Simulation summary

When a slab model of the monoclinic ZrO₂ (111) surface (P21/c, free-standing, 5 cation layers) (with 3 adsorbed H₂O per face in a 49 Å² surface unit cell) is calculated with r²SCAN+rVV10 (remark: not checked against measurements; sensitive to the arrangement of H; the k-mesh can miss a band edge), the mean electron affinity χ of the two faces, referenced to the bulk conduction band minimum is 2.59 eV.
When molecular O₂ at an interstitial site in a-InGaZnO₄ (site next to a void, relaxing at q = 0 to triplet O₂ with one O–Zn bond of 2.25 Å and no metal bond on the other O) is calculated with DFT (r2SCAN) (remark: a learned potential made the glass; not checked against measurements, and a related check on crystals missed; one site in one model), the (2−/0) level's depth below the conduction band minimum is 0.35 eV, the (−/0) level's depth below the conduction band minimum is 0.54 eV and the (2−/−) level's depth below the conduction band minimum is 0.16 eV.